Computed values

| crystal | symmetry | theory | remark | density of states within about 0.4 eV of the Fermi level [states/eV per atom] |
|---|---|---|---|---|
| rhombohedral MoTe2F | R-3m | PBEsol | doubtful: the cell's symmetry or starting geometry may have kept it from a lower structure | 0.543 |